Calculated properties

According to optB88-vdW//rev-vdW-DF2, SiHBr adsorbed on the TiSi2 (131) facet terminated by silicon and titanium (C54 structure, a axis shortest, c axis longest) (remark: the same calculation in rev-vdW-DF2 missed its lab check; some starts fell apart, so it may be short-lived) has a formation energy referenced to gas-phase SiH4, HBr and H2 of -2.40 eV. At the HSE06 on r2SCAN geometries level, a Zn atom (bonded to 4 O; 3.51 Å from the defect) at interstitial H (charge -1; as H on metal; nearest metals Ga at 1.6 Å, Ga at 1.8 Å, Ga at 2.6 Å, Zn at 2.7 Å and Zn at 3.4 Å) in amorphous InGaZnO4 with a low mass density of 5.24 g cm⁻³ (remark: such values missed their lab check; a learned potential made the glass; usually not the lowest form at this charge) shows a ⁶⁷Zn quadrupolar coupling constant C_Q of -24.7 MHz. According to r2SCAN meta-GGA, a normal Si-Si bond near the interface between SiO2 and Si0.5Ge0.5(001) strained to the Si lattice constant (1.6 Å into the Si0.5Ge0.5 from interface 1, total charge 0, reaction: Si-Si + H2 → Si-H + H-Si) (remark: one path at one site in one model; not checked against measurements) has an activation energy of the reverse reaction of 1.57 eV. At the transition-state theory on HSE06-D3(BJ)//r2SCAN+rVV10 level, the reaction Si-H* + BuPO3H2 → Si-O2P(OH)Bu* + H2 (BuPO3H2 = butylphosphonic acid) on Si(100)-(2×1):H with one H per dimer atom (1.18 nm² surface unit cell, gas-phase pressure of 10 Pa) (remark: r2SCAN+rVV10 missed its lab check on sticking probabilities) shows an Arrhenius parameter E_a for the rate constant from the adsorbed state at 250 °C of 0.77 eV, a log10 of the first-order rate constant for reaction of the adsorbed species, in s⁻¹, at 250 °C of 4.2, a lg(k_rev/s⁻¹), T = 250 °C of -1.9 and a log10 γ (γ = reaction probability per collision) at 250 °C of -7.6.